r2SCAN run on zinc-blende AlP (space group F-43m), Sb on P's site, neutral finished: distance of the antimony atom from its nominal lattice position = 0.00 Å
r2SCAN run on zinc-blende BP (space group F-43m), Sb on B's site, charge +2 finished: distance of the antimony atom from its nominal lattice position = 0.01 Å